DFT results

| compound | space group | case | theory | result | expt. |
|---|---|---|---|---|---|
| zincblende InSb | F-43m, cubic | - | GGA-PBEsol | a 6.526 Å | a = 6.479 Å (zincblende) |
| PbNiI4 | C2/m | sheet, 1 layer | rev-vdW-DF2 | max. atomic spin moment ms 1.253 Bohr magnetons | - |
| ordered Ga0.8Al0.2Sb | Cm, monoclinic | neutral Al-on-Ga antisite defect (site 1 of 2), supercell of 30 atoms | r²SCAN | mean outward relaxation of the nearest neighbours around the defect 0.012 Å; maximum host-atom displacement Δr_max 0.013 Å | - |
| quartz (SiO2) | P3_121, trigonal | neutral Si vacancy, 27-atom host supercell, O-rich regime | GGA-PBEsol | formation energy E_f 7.69 eV | - |